Simulation summary

| crystal | symmetry | case | functional | remark | result |
|---|---|---|---|---|---|
| ordered InP0.5As0.5 | P4/mmm | antimony-on-arsenic substitution, 1-in-8 replacement | PET-OMAD-S (machine-learned potential) | - | substitution energy 0.45 eV |
| Zr2Ti2C3N | R-3m | (11-20)-oriented surface, film thickness 6.3 Å | r²SCAN | - | surface energy 3.03 J/m2 |
| Li3PTe2Se2 | Pc | - | BLYP | - | formation energy -0.72 eV/atom |
| Bi2SeSCl2 | Pmc21 | - | PET-OMat-S+D3(BJ) (machine-learned potential) | - | bulk modulus 23 GPa |
| WPt5Cu4 | P4/mmm | (110) surface, 7.8 Å film | vdW-DF | - | calculated band gap 0.00 eV |
| Ir3Zn | I4/mmm | (100) surface, 3.8 Å film | r²SCAN | - | mean distance to the nearest neighbour 2.547 Å; distance between the film's outermost nuclei 2.768 Å; shortest distance between two atoms 2.510 Å |
| Fe4Al3Si | P4/mmm | germanium-on-aluminum substitution (14-fold site), 1-in-12 replacement | TM | - | density of states within about 0.4 eV of the Fermi level 0.907 states/eV per atom; spin polarisation near the Fermi level -43.13 %; net spin moment of the cell 5.477 μB; largest spin moment on one atom 0.691 μB |
| CaLa2Zn3 | P4/mmm | Cd substituting for Zn (next to 4 Ca and 4 La), 1 in 12 | HSE | - | substitution energy -0.17 eV |
| Sc8SiAs3Te4 | R-3m | neutral silicon-on-tellurium antisite (site 2 of 2), supercell size: 32 atoms | v2-sregTM | - | density of states within about 0.4 eV of the Fermi level 0.336 states/eV per atom |
| Ti2Co2Al | P4/mbm | (100) surface, 10.1 Å film | GGA-PBEsol | - | surface energy 2.37 J/m2 |
| Co6SiGe2 | P-62m | aluminum-on-germanium substitution, 1-in-6 replacement | GGA-PBEsol | - | density of states within about 0.4 eV of the Fermi level 1.271 states/eV per atom; spin polarisation near the Fermi level -49.28 %; largest spin moment on one atom 0.929 μB |
| fluorite-type PtAl2 | - | antimony-on-platinum substitution, 1-in-16 replacement | r²SCAN | - | substitution energy 2.50 eV |
| Y2Co2In | P4/mbm | - | r²SCAN | doubtful: it relaxed to a cell whose proportions differ from the given one's by over 8% | magnetic moment 0.41 μB/atom |
| CrPd8 | I4/mmm | (100)-oriented surface, film thickness 4.1 Å | HSE | not the ground state; doubtful | work function 4.41 eV |
| Y4Ir2Pd | R-3m | lutetium-on-yttrium substitution (7-fold site), 1-in-16 replacement | vdW-DF-C09 | doubtful: it includes the strain energy of another functional's geometry | substitution energy -0.17 eV |
| Ca2AgC | Cmcm | - | GGA-PBEsol | - | volume 21.0 Å³/atom |
| Pt4Zn3Ga | I4/mmm | - | PET-OMat-S (machine-learned potential) | - | elastic constant C44 64.67 GPa; Poisson's ratio (Hill average) 0.339; longitudinal speed of sound in a polycrystal 4.174 km/s; transverse speed of sound in a polycrystal 2.059 km/s; elastic Debye temperature 280.8 K |
| Ti2Fe | I4/mmm | - | CHGNet 0.3.0 (machine-learned potential) | - | volume 14.5 Å³/atom |
| NaPoSe2 | I41/amd | (101)-oriented surface, film thickness 10.7 Å | PET-MAD-S 1.6 (machine-learned potential) | - | surface energy 0.27 J/m2 |
| Sc3AuO6 | P-1 | (100)-oriented surface, film thickness 12.7 Å | r2SCAN+D3(BJ) | - | ionization potential 5.89 eV |
| Sr2CdAs2 | Cmc21 | neutral cadmium vacancy, 30-atom simulation cell, with respect to the elemental phases | revTPSS | doubtful: it includes the strain energy of another functional's geometry | formation energy 2.14 eV |
| SnSb2Te4 | R-3m | rhenium-on-tin substitution, 1-in-4 replacement | GGA-PBEsol | doubtful: it includes the strain energy of another functional's geometry | substitution energy 3.17 eV |
| ordered AlP0.75As0.25 | Amm2 | - | B3PW91 | - | calculated widest gap near the Fermi level 2.524 eV; calculated gap between filled and empty levels 2.524 eV |
| Pt3Pd | P63/mmc | (0001)-oriented surface, film thickness 9.3 Å | r2SCAN+SOC | doubtful | density of states within about 0.2 eV of the Fermi level 1.614 states/eV per atom |